DFT results

| compound | symmetry | system | method | remark | result |
|---|---|---|---|---|---|
| ordered Mg$_{0.5}$Hg$_{0.25}$Zn$_{0.25}$Se | I$\bar{4}$2m | - | r2SCAN | - | orientationally averaged effective hole mass (harmonic average) 0.365 m_e |
| Sc$_2$ZrSe$_4$ (scandium zirconium selenide) | Cmmm | - | r2SCAN | - | calculated energy band gap 0.0 eV |
| Pt4Pd6LiAu | I4/mmm | - | AM05 | - | electronic density of states near the Fermi level (within about 0.4 eV) 1.288 states/eV per atom |
| BaSr$_2$La$_3$N$_3$O$_3$ | Cm | - | SOGGA11 | doubtful | conduction-band effective mass 0.78 m_e |
| Ca$_3$GaO (calcium gallium oxide) | Pm$\bar{3}$m | -1.6% equibiaxial strain in (001) | PBEsol | - | frequency of the lowest Γ-point optical mode (negative values denote imaginary frequencies) 111.5 1/cm |
| Cs$_2$CaMgAs$_2$ (cesium calcium magnesium arsenide) | P$\bar{4}$m2 | - | r2SCAN+D3(BJ) | - | calculated energy band gap 1.7 eV |
| half-Heusler ZrIrAs | F-43m | - | SCAN | - | volume per atom 19 Å³/atom |
| HfIr$_3$ intermetallic | Pm$\bar{3}$m | under +1.5% shear between [001] and [110] | HSE06 | - | electronic density of states near the Fermi level (within about 0.2 eV) 0.482 states/eV per atom; Fermi velocity averaged over the Fermi surface 6.151 10⁵ m/s; ΔE vs. the undeformed cell 2.533 meV per atom; τ 3.537 GPa |
| Ta$_4$CuAu$_2$ intermetallic | Cmmm | - | HSE06 | - | electronic density of states near the Fermi level (within about 0.2 eV) 0.520 states/eV per atom; Hill-averaged shear modulus G$_H$ 102.4 GPa; VRH Young's modulus 264.1 GPa; Poisson's ratio (Voigt–Reuss–Hill average) 0.289; longitudinal acoustic velocity (polycrystalline average) 4.555 km/s; polycrystalline transverse sound velocity 2.480 km/s |
| CoSnSi (cobalt tin silicide) | P2$_1$/m | - | HSE06 | without LO-TO splitting | ω$_{max}$(Γ) 419 1/cm |
| MoPt2-type VPt$_2$ | - | (010) in-plane biaxial strain of -2.25%, no out-of-plane cell relaxation | PET-OMAD-S (machine-learned potential) | - | ΔE vs. the undeformed cell 27.33 meV per atom; half-trace of the in-plane stress tensor (compression negative) -14.61 GPa |
| Ca2GeS3 | P-3m1 | on the lattice of Ca2SnS3 | LDA | - | calculated smallest direct gap 1.790 eV |